r²SCAN+rVV10 with HSE06 band edges run on ML tungsten disulfide in contact with silver (111) (remark: this method failed a lab check: a barrier's change between two contacts, against spectra) finished: n-type Schottky barrier height = 0.414 eV, p-type Schottky barrier height = 1.65 eV
r²SCAN+rVV10 with HSE06 band edges run on Fm-3m palladium (111) on Cmc2_1 disilicon dinitride oxide (100) (remark: this method failed a lab check: a barrier's change between two metals on one substrate) finished: n-type Schottky barrier height = 4.19 eV, p-type Schottky barrier height = 2.46 eV